1. hydroxylated bixbyite In2O3(111) surface with a bridging OH density of 3.4 nm⁻², reaction O-H* + MoO2Cl2 → O-MoO2Cl* + HCl (first ligand exchange), 1.78 nm² slab cell: r2SCAN+rVV10 (remark: not checked against measurements) reaction energy from separated reactants to separated products -1.08 eV, energy of the separated products relative to the separated reactants, at the best site found -1.32 eV, reaction energy to the adsorbed product state, referenced to the separated reactants, before desorption -1.45 eV, ΔE_des of the gaseous product 0.37 eV
2. hydrolytic cleavage by liquid water of the Si–O bond in Si(OSiH3)2(NH2)-OSiH3 (a molecular model of SiO_xN_y), model with 3 extra explicit waters, reacting associatively in pure water: ωB97M-V/SMD//B3LYP-D4 (remark: this method missed its lab check) Gibbs free energy barrier at 25 °C (largest rise from the reactants or any preceding minimum) 83.4 kJ mol⁻¹, decadic logarithm of the Eyring–Polanyi rate per bond in s⁻¹ at 25 °C in neat water -1.8
3. Al4Ca (space group I4/mmm), Ca on Al's site, site of multiplicity 4 and symmetry 4mm: RPBE + dilute-defect thermodynamics with r2SCAN vibrations (remark: not checked against measurements) log10 of the equilibrium defect concentration per lattice site at 400 °C in the stoichiometric crystal -21.0, log10 of the equilibrium defect site fraction (per lattice site) at 400 °C, 0.2 at.% Al excess -23.9, log10 of the equilibrium defect site fraction (per lattice site) at 400 °C, 0.2 at.% Ca excess -7.9
4. gas-phase bond cleavage in MnO2F⁻ yielding MnO2 + F⁻: ωB97M-V//ωB97X-D3(BJ) (remark: not checked against measurements; unsure, as CCSD(T) disagrees; the double hybrid and the other functionals disagree; a ground state's spin is unsure) ΔE of dissociation at 0 K 4.40 eV
5. the reaction SiBr3CH3* → SiBr2CH3* + Br* on Si-terminated Mo3Si(110): RPBE//rev-vdW-DF2 (remark: DFT didn't follow the whole path) transition-state energy relative to the gas-phase reactant 0.74 eV
6. amorphous In-Zn mixed oxide with a molar In-to-Zn ratio of 1:3, Zn atom (bonded to 4 O; to 3 O without the defect; 3.89 Å from the defect) at interstitial H (charge -1; as a hydroxyl; nearest metals Zn at 2.4 Å, In at 2.5 Å, Zn at 2.6 Å, In at 2.6 Å and Zn at 2.8 Å): LAK on r2SCAN geometries (remark: such values missed their lab check; a learned potential made the glass; metals trap two of the electrons, and in HSE06 such forms are almost never as stable as charge +1; includes a lasting rearrangement of the glass) QCC C_Q for Zn-67 -23.4 MHz
7. Sc-doped wurtzite GaN with Sc on 33.3% of cation sites, (0001) film, 0% biaxial strain, one Ga32Sc16N48 SQS: PBEsol (remark: not checked against measurements) k_t² 9.6 %
8. TaSi2 (space group P6422), (10-10) surface plane, outer planes as cut: Si/Ta2/Si/Si2 at depths of 0.0/0.8/1.5/2.2 Å: r2SCAN+rVV10//rev-vdW-DF2 (remark: not checked against measurements) E_surf (at mid-range chemical potentials) 3.02 J/m2
9. cyclo[CH(O)CHCH2CH2CHCH](ads) on Rh(211): r2SCAN+rVV10//rev-vdW-DF2 (remark: the same calculation in rev-vdW-DF2 missed its lab check; the slab's lower magnetic state isn't used) E_form (ref. H2O(g), CH4(g), H2(g)) 5.59 eV
10. cubic Sc2O3 (space group Ia-3), vacancy of O, charge +2, atom: Sc with 5 O at 1.96 to 2.09 Å, 2.3 Å from the defect: HSE06 ΔSCF on r2SCAN geometries (remark: such values missed their lab check, which had only other elements) Sc 2p XPS chemical shift vs. the equivalent site in the defect-free crystal 0.45 eV, Sc 2p core-level binding energy shift relative to the average over Sc sites in the perfect crystal 0.54 eV
11. bare TiN(100), tetrakis(dimethylamido)hafnium adsorbed on a full inhibitor layer of ethanol (bound by EtOH → C2H5O* + ½ H2; 6.7 per nm²), less one molecule per cell,, 1.78 nm² cell, gas at 10 Pa: transition-state theory on optB88-vdW//r2SCAN+rVV10 (remark: not checked against measurements; with estimated vibrations) base-10 logarithm of the equilibrium fractional coverage of the intact adsorbate at 250 °C, without reactions -7.4
12. gaseous AlH2(tBu), name: (tert-butyl)dihydridoaluminium: CCSD(T)//ωB97X-D3(BJ) vertical ionization energy 9.08 eV, adiabatic ionization potential 8.18 eV
13. diamond cubic Si, zirconium at an interstitial site, charge 0, spin 1, about C3v symmetry, nucleus: Si with 4 Si at 2.33 to 2.35 Å, 4.54 Å from the atom with the most spin, mean of 6 alike: HSE06 (remark: the ground state is unsure; not fully relaxed; the isotropic part lacks core polarization) smallest-magnitude principal value of the ²⁹Si hyperfine tensor -8.85 MHz, median-magnitude eigenvalue of A(²⁹Si) -8.90 MHz, largest-magnitude principal component of A(²⁹Si) -9.28 MHz
14. 180° domain wall on the (100) plane of Pca2_1 Hf0.5Zr0.5O2, with the tetragonal pattern reversed and the polar layers shifted by half a cell, cations ordered in planes that alternate along c: r2SCAN+rVV10 (remark: not checked against measurements) calculated E_gap (of a single domain, on the supercell's k-mesh) 4.51 eV, calculated E_gap (with the walls, on the supercell's k-mesh) 4.24 eV, ΔE_VBM relative to a single domain 0.09 eV, conduction band offset relative to a single domain -0.17 eV
15. bare Mo(110), surface Mo atom (bonded to 10 Mo, and to O of the adsorbate; 0.1 Å above the adsorbate-free surface's top heavy atom; one of 6 alike) beside intact adsorbed RuO4, coverage 0.89 per nm²: r2SCAN on r2SCAN+rVV10 geometries (remark: partly dissociated, with a bond stretched by over 18%; at best metastable, as a reacted form is lower) net Bader charge of the molybdenum atom in the ground state 0.25 e, Bader charge on core-ionised Mo, counting the hole's positive charge -0.18 e, spread of initial-state Mo 3d5/2 binding-energy shifts over like sites (maximum minus minimum) 0.15 eV
16. Y,W-codoped polar orthorhombic Hf0.5Zr0.5O2 (Pca2₁) with 12.5% Y and 6.25% W on the cation sites, no applied stress, random alloy modelled by one Hf13Zr13Y4W2O64 SQS, single-domain, axis convention: 1 the longest axis, 3 parallel to P on the fluorite-referenced branch: PBEsol (remark: not checked against measurements) piezoelectric stress constant e33 -1.65 C/m2, piezoelectric stress constant e31 -1.96 C/m2, piezoelectric stress constant e32 -1.66 C/m2, piezoelectric stress constant e15 -0.29 C/m2, piezoelectric stress constant e24 0.67 C/m2